Simulation summary

Within DFT-PBEsol, SnSi$_{3}$C$_{4}$ (No. 215) (remark: doubtful: it includes the strain energy of another functional's geometry) is found to have a SiC–SnC mixing energy (F$\bar{4}$3m endmembers as reference) of 90.74 meV atom⁻¹.
Within PBE+rVV10L, Sn$_{3}$SiC$_{4}$ (No. 215) (remark: doubtful: it includes the strain energy of another functional's geometry) is found to have a SiC–SnC mixing energy (F$\bar{4}$3m endmembers as reference) of 64.90 meV atom⁻¹.